{"formula": "YTaAs", "sg": "I4/mmm", "case": "+2.25% biaxial strain in the (001) plane", "xc": "HSE06 hybrid DFT", "remark": "doubtful: the k-mesh, or the interpolation on it, may be too coarse", "density of states N(E) averaged over approximately EF ± 0.2 eV [states/eV per atom]": 0.509}
{"formula": "Pb2Sn2SeTe3", "sg": "R3m", "case": "-1% biaxial strain in the (0001) plane", "xc": "rev-vdW-DF2", "E_strain [meV per atom]": 1.351, "direction-averaged in-plane stress σip (positive for tension) [GPa]": -0.670}